crystal & symmetry & theory & BN–GaN mixing energy (F-43m endmembers as reference) [meV/atom] \\
\hline
Ga3BN4 & P-43m & DFT (LDA) & 202.1 \\